First-principles data

diamond cubic silicon, substitutional Co impurity, charge -1, spin 1, about Cs symmetry, nucleus: Si with 4 Si at 2.33 to 2.36 Å, 3.89 Å from the atom with the most spin, mean of 4 alike
functional: hybrid DFT (HSE06)
remark: the isotropic part lacks core polarization
²⁹Si isotropic hyperfine coupling constant: -7.90 MHz
b(²⁹Si) (A∥ = a + 2b): -1.02 MHz